crystal	space group	system	method	remark	result
gas-phase reaction Ti(NMe2)2(OiPr)2 → Ti(NMe2)(OiPr)2 + NMe2	-	-	r2SCAN-D4//PBE0-D3(BJ)	not checked against measurements	enthalpy of bond dissociation at 298 K 302.1 kJ/mol
zinc oxide (ZnO)	-	N in an interstitial position (N$_{\mathrm{i}}$), global-minimum configuration found for each charge state	HSE06	not checked against measurements	ΔE$_f$ (q = 0) at a hydrostatic volume change ΔV/V$_0$ = -1.5% 166 meV; ΔE$_f$ (q = 0) at a hydrostatic volume change ΔV/V$_0$ = +1.5% -162 meV; change in defect formation energy at -2% biaxial strain in the (001) plane for charge state 0 256 meV; change in defect formation energy at +2% biaxial strain in the (001) plane for charge state 0 -263 meV; E$_{form}$(ε = -1%) − E$_{form}$(ε = 0), uniaxial σ ∥ [100], q = 0, lowest-energy orientation 12 meV; E$_{form}$(ε = +1%) − E$_{form}$(ε = 0), uniaxial σ ∥ [100], q = 0, lowest-energy orientation -49 meV
beta-Si$_3$N$_4$ (0001) with 6.0 OH and 6.0 NH groups per nm²	-	reaction N-H* + Mo(NMe2)4 → N-Mo(NMe2)3* + HNMe2 (Mo(NMe2)4 = tetrakis(dimethylamido)molybdenum), in-plane cell area 1.50 nm²	r2SCAN+rVV10	this method missed its lab check on barriers; a higher saddle may lie on the way; an unconfirmed saddle; its electronic state is in doubt; the slab has a lower form	barrier height measured from the adsorbed state 1.24 eV; energy of the transition state with respect to the separated reactants 0.34 eV
Si(100)-(2×1), with one H on each dimer atom	-	inhibitor layer of acetic acid (bound by AcOH + H* → C2H3O2* + H2), 1.18 nm² cell	rev-vdW-DF2//r2SCAN+rVV10	r2SCAN+rVV10 missed its lab check on layers' densities and losses; this layer may not form	reaction energy per added molecule from 5.1 to 5.9 per nm² -0.62 eV; reaction energy per added molecule from 5.9 to 6.8 per nm² -0.66 eV
HCl adsorbed on Ir(111) precovered with 5.8 O per nm²	-	1.03 nm² cell	r2SCAN+rVV10//rev-vdW-DF2	the same calculation in rev-vdW-DF2 missed its lab check on clean surfaces; an adsorbed state may be short-lived	adsorption energy E$_{ads}$ (negative = bound) -0.66 eV; shift in adsorption energy vs. the clean surface (positive if weaker) -0.26 eV
hexacoordinate site on the (01$\bar{1}$2) face of GaF$_3$	-	reaction Ga* + 3 F* + Hacac(g) → Ga vacancy + GaF2(acac)(g) + HF(g) at a top Ga atom (originally bonded to 6 F), 2.01 nm² slab cell	RPBE//r2SCAN+rVV10	r2SCAN+rVV10 missed its lab check on which materials etch	overall ΔE per removed atom 1.33 eV
HfO$_2$ (polar orthorhombic Pca2₁) doped with Nd on 6.25% of the cation sublattice and charge-balanced by vacancies on 1.56% of O sites	-	(001) layer biaxially strained by -2%, one Hf$_{30}$Nd$_2$O$_{63}$ quasirandom cell, no configurational averaging	r2SCAN+rVV10	not checked against measurements; 4f levels left out	calculated energy gap (counting any defect levels) 3.90 eV
EI fragmentation Ta(CF$_3$)Cl$_4$ + e⁻ → [CF$_3$]⁺ + TaCl$_4$ + 2e⁻ (gas phase)	-	-	PBE0-D3(BJ)//ωB97X-D3(BJ)	not checked against measurements	0 K thermochemical threshold energy 11.09 eV
bare TiN(100) slab	-	reaction IMe → C5H8N2* (in which its C bonds to the surface's N; IMe = 1,3-dimethylimidazol-2-ylidene), 1.16 nm² supercell, gas pressure 10 Pa	transition-state theory on rev-vdW-DF2//r2SCAN+rVV10	this method missed its lab check on sticking probabilities; the product can fall back, so it assumes a further step that takes 1 s	base-10 logarithm of the per-site net rate in s⁻¹ at 150 °C, assuming no competing reactions -3.9; base-10 logarithm of the per-site net rate in s⁻¹ at 250 °C, assuming no competing reactions -4.4; base-10 logarithm of the per-site net rate in s⁻¹ at 350 °C, assuming no competing reactions -6.1; base-10 logarithm of the per-site net rate in s⁻¹ at 450 °C, assuming no competing reactions -7.3
a-In–Ga–Zn–O with cation ratio In:Ga:Zn = 5:1:3	-	O atom (bonded to 2 In and 2 Zn at 1.93 to 2.24 Å), undefected host, quenched structure no. 3	r2SCAN with semicore states	such values missed their lab check; a learned potential made the glass	¹⁷O QCC (C_Q) -2.78 MHz
wurtzite beryllium oxide	P6$_3$mc	N replacing O (NO), neutral charge state, 1 unpaired electron, defect concentration 1 × 10²⁰ cm⁻³	PBEsol (partly with r2SCAN force constants) + T-matrix and Boltzmann transport	the same calculation in r2SCAN missed its lab check; leaves out scattering by the defect's spin or reorientation	lattice thermal conductivity perpendicular to the c axis at 300 K 193 W/m·K; κ$_{ph}$(300 K) along c 185 W/m·K
nitrided SiO2 on Si(001)	-	Si atom (bonded to 1 H at 1.49 Å and 3 Si at 2.33 to 2.36 Å; 0.6 Å into the Si from the interface) in a stack	PBEsol ΔSCF on HSE06 geometries	atoms' shifts narrowly missed their lab check; one small model of the interface; the frozen core made Si's shifts 12% too large in test molecules	E$_B$ − ⟨E$_B$⟩ for Si 2p (average taken inside the Si layer) 0.11 eV; Si 2p XPS shift (initial-state part, referenced to the average peak position inside the Si) -0.27 eV; final-state screening component of the Si 2p XPS shift from the mean line in the bulk-like region of the Si 0.38 eV